Simulation summary

Pb₇Se₄Te₃ (Cm), S-on-Se substitution (S_Se) (site 4 of 4), 1 in every 12 substituted by PBEsol => theoretical largest eigenvalue gap in the neighborhood of the Fermi level 0.349 eV, theoretical energy gap between occupied and unoccupied states 0.349 eV
MgTaRuIr (F-43m), (110) surface, 11.0 Å film by r2SCAN => electron work function 4.47 eV